Computed values

## Hf2 Mg1 N4 Sc1 (Imma)
r²SCAN results
reflectance trough wavelength: 600 nm
reflectivity at the bottom of the spectral dip: 2 %

## O5 Pb2 Pu1 (C2/m)
r²SCAN results
computed band-gap energy: 1.0 eV

## Pt6 Sc1 Y1 (P4/mmm)
r²SCAN results
interband contribution to ε_2 at 0.5 eV: 18
interband contribution to ε_2 at 0.75 eV: 19
interband contribution to ε_2 at 1 eV: 21
interband contribution to ε_2 at 1.25 eV: 23
interband contribution to ε_2 at 1.5 eV: 16
interband contribution to ε_2 at 2 eV: 26

## C20H32Cl2CuN4O12 (P-1)
r2SCAN+rVV10 results
average Bader volume per N atom: 9.4 Å3
average Bader volume per H atom: 3.7 Å3
average Bader volume per Cu atom: 9.3 Å3
average Bader volume per C atom: 9.9 Å3
average Bader volume per O atom: 17.5 Å3
average Bader volume per Cl atom: 32.3 Å3

## Ba1 Ca1 Ga2 Si2 (P63/mmc)
r²SCAN results
density of states at the Fermi level: 0.47 per eV per atom

## Si1 Y1 Zn1 (I41md)
r²SCAN results
plasma frequency ω_p: 4.23 eV
v_F,rms: 6.05 ×10⁵ m/s
figure of merit ρ_0λ: 17.0 ×10⁻¹⁶ Ω m²
min. plasma freq.: 4.21 eV
largest principal value of ω_p: 4.23 eV
resistivity–mean free path product along the best axis: 16.7 ×10⁻¹⁶ Ω m²

## Au4 La3 Si4 (Immm)
r²SCAN results
average interband ε₂ between 800 and 2500 nm: 29

## baddeleyite-type scandium oxyfluoride
r²SCAN results
44 component of the elastic stiffness tensor in Voigt notation: 67.2 GPa
55 component of the elastic stiffness tensor in Voigt notation: 52.3 GPa
66 component of the elastic stiffness tensor in Voigt notation: 70.8 GPa
15 component of the elastic stiffness tensor in Voigt notation: 36.9 GPa
25 component of the elastic stiffness tensor in Voigt notation: -6.3 GPa
35 component of the elastic stiffness tensor in Voigt notation: -16.7 GPa

## Br1 I2 Tl3 (Immm)
r2SCAN+rVV10 results
conduction-band effective mass along a: 0.32 m_0
electron effective mass m_e* along the c direction: 0.33 m_0
effective electron mass in the b direction: 0.35 m_0

## Ge1 La1 Pd1 (P-6m2)
r²SCAN results
minimum palladium–germanium bond distance d_min: 2.58 Å
minimum lanthanum–germanium bond distance d_min: 3.14 Å
minimum lanthanum–palladium bond distance d_min: 3.17 Å

## Ho2 Zn17 (R-3m)
r²SCAN results
shear modulus: 63.8 GPa
modulus of elasticity: 157 GPa
Poisson's ratio: 0.23
mass per unit volume: 8.22 g/cm³
incompressibility K: 97.0 GPa
universal anisotropy index A^U: 0.03

## YbHgPb (P63/mmc)
r²SCAN results
worst-axis resistivity scaling figure of merit ρ_0 × λ: 13.3 ×10⁻¹⁶ Ω m²

## As2 Au1 Sc1 (P4/nmm)
r²SCAN results
formation enthalpy: -0.6 eV atom⁻¹

## V2CuAl (P21/m)
r²SCAN results
electric field gradient V_zz at Cu: -2.40 ×10²¹ V/m²
(V_xx − V_yy)/V_zz at the Cu site: 0.46
magnitude of the Cu quadrupole coupling constant: 12.7 MHz
max. NQR freq. (Cu): 6.59 MHz
electric field gradient V_zz at Al: 1.08 ×10²¹ V/m²
(V_xx − V_yy)/V_zz at the Al site: 0.76

## Ce4 N3 O1 (Cmmm)
r²SCAN results
Ce 5d PDOS per atom integrated over occupied states: 1.6
barycentre of the filled part of the Ce 5d band referenced to the Fermi energy: -2.82 eV
Ce 4f PDOS per atom integrated over occupied states: 1.1
barycentre of the filled part of the Ce 4f band referenced to the Fermi energy: -0.77 eV
O 2p PDOS per atom integrated over occupied states: 4.7
barycentre of the filled part of the O 2p band referenced to the Fermi energy: -5.15 eV

## C12H10BiI3N2 (P-1)
r2SCAN+rVV10 results
minimum hydrogen–carbon bond distance d_min: 1.08 Å
minimum nitrogen–carbon bond distance d_min: 1.34 Å
C–C nearest-neighbor distance: 1.35 Å
minimum nitrogen–bismuth bond distance d_min: 2.52 Å
minimum hydrogen–iodine bond distance d_min: 2.91 Å
minimum bismuth–iodine bond distance d_min: 2.92 Å